Computed values

Q: What does r2SCAN, initial state alone give for orthorhombic TiO(SeO₃) (Pnma, No. 62) (element: O)?
A: The average O 1s binding energy in the initial-state approximation is 527.40 eV and the span of 1s core-level energies over all oxygen sites without final-state effects is 0.52 eV.